{"formula": "amorphous InGaZnO4 quenched at 270 K/ps", "case": "O atom (bonded to 1 In, 1 Ga and 1 Zn; 3.10 Å from the defect) at interstitial H (charge -1; as H on metal; nearest metals In at 1.8 Å, Zn at 2.0 Å, Zn at 2.5 Å, Ga at 3.2 Å and Zn at 3.2 Å)", "xc": "LAK on r2SCAN geometries", "remark": "such values missed their lab check; a learned potential made the glass; usually not the lowest form at this charge; includes a lasting rearrangement of the glass", "¹⁷O NMR quadrupolar coupling parameter C_Q [MHz]": 4.56}